Computed values

Q: What does rSCAN give for ZrHfPb2O6 in P4/mmm (fixed Pb2HfTiO6 cell)?
A: The me* is 0.27 mₑ.

Q: What does r2SCAN+SOC give for iridium monosilicide in P2_1/c (-2.4% equibiaxial strain in (001))?
A: The DOS within ~0.2 eV of EF is 0.119 states/eV per atom.